compound & symmetry & system & theory & calculated band gap [eV] \\
\hline
O6Sr2TiZr & P4/mmm & using the Ba2ZrTiO6 cell parameters & TM & 1.83 \\